Computed values

* Pt2NiAg, (11-20)-oriented film, film thickness ~8 Å: HSE12 DOS within ~0.2 eV of E_F 0.205 states/eV per atom, spin polarisation in the vicinity of the Fermi level -29.25 %, largest local spin magnetic moment μ_spin 1.530 Bohr magnetons